First-principles data

With ωB97X-D3(BJ), we obtain for the pre-reactive complex of the abstraction W(CH3)6 + Cl → W(CH2)(CH3)5 + HCl in the gas phase (multiplicity = 2) a summed atomic spin populations Σρ_spin of the reactant 1 fragment of 0.50.